Computed values

rhombohedral ZnInGaO₄ (R3m, rhombohedral), rhodium at the indium position
functional: DD-RSH-CAM
remark: further charges may be stable
transition level above valence band (+4/+1): 0.80 eV
transition level below conduction band (+4/+1): 3.67 eV
transition level above valence band (+1/0): 1.95 eV
transition level below conduction band (+1/0): 2.52 eV

2H-WSe₂ (P6₃/mmc, hexagonal), chlorine interstitial
functional: r2SCAN+rVV10 with HSE06 band edges
transition level above valence band (+1/-1): 0.20 eV
transition level below conduction band (+1/-1): 1.30 eV

tetragonal MgGeN₂ (I4̄2d, tetragonal), nitrogen on the germanium site
functional: r2SCAN with HSE06 band edges
transition level above valence band (+1/0): 2.20 eV
transition level below conduction band (+1/0): 1.76 eV
transition level above valence band (0/-1): 3.05 eV
transition level below conduction band (0/-1): 0.91 eV

monoclinic HfO₂, hydrogen–indium complex (Hᵢ–In_{Hf})
functional: hybrid DFT (HSE06)
transition level above valence band (+1/0): 0.39 eV
transition level below conduction band (+1/0): 5.30 eV
transition level above valence band (0/-2): 4.36 eV
transition level below conduction band (0/-2): 1.33 eV

tetragonal BaLa₂ZnS₅ (I4/mcm, tetragonal), vanadium at the zinc position
functional: r2SCAN with HSE06 band edges
remark: further charges may be stable
transition level above valence band (+3/+2): 0.35 eV
transition level below conduction band (+3/+2): 1.99 eV
transition level above valence band (+2/+1): 0.81 eV
transition level below conduction band (+2/+1): 1.53 eV
transition level above valence band (+1/0): 1.47 eV
transition level below conduction band (+1/0): 0.86 eV

BeZnSi2P4 (I-4), Si on Be's site
functional: r2SCAN with HSE06 band edges
remark: further charges may be stable
transition level above valence band (+2/+1): 1.40 eV
transition level below conduction band (+2/+1): 0.57 eV

alpha-Mg₂SiO₄, native silicon interstitial
functional: hybrid DFT (HSE06)
remark: further charges may be stable
transition level above valence band (+4/+2): 3.04 eV
transition level below conduction band (+4/+2): 3.66 eV
transition level above valence band (+2/+1): 4.84 eV
transition level below conduction band (+2/+1): 1.86 eV
transition level above valence band (+1/0): 4.96 eV
transition level below conduction band (+1/0): 1.73 eV

monoclinic Bi₂AsS₂ (C2/m, monoclinic), nitrogen at the sulfur position, site 4i at 0.47 0 0.76
functional: r2SCAN+rVV10 with HSE06 band edges
transition level above valence band (0/-1): 0.00 eV
transition level below conduction band (0/-1): 0.67 eV